formula	space group	theory	remark	result
BaLi4Se3(10-14) surface	R-3m	r²SCAN+rVV10	-	surface energy σ 0.38 J m⁻²
Cu9Zn2Si2	I-43m	r²SCAN, for the best-conducting or the mean polarisation	above a zero of ε1 at 0.46 eV that is too damped to count	lowest plasmon energy ħω_p (highest-conductivity or averaged polarization) 15.42 eV
Cu4SiS5	I-4	r²SCAN	-	absolute reflectance anisotropy between polarizations at 633 nm 1 points; imaginary part of the interband dielectric function averaged over 800–2500 nm 9.0; spectrally averaged (700–1350 nm) volume-normalised absorption of a small nanosphere in water 27.1 μm² per μm³; spectrally averaged (400–700 nm) volume-normalised absorption of a small nanosphere in water 4.9 μm² per μm³
BeSiO3	Cc	r²SCAN	-	crystallographic density D_x 2.68 g/cm³; energy above the convex hull of competing phases 92 meV atom⁻¹; energy of cohesion 6.32 eV/atom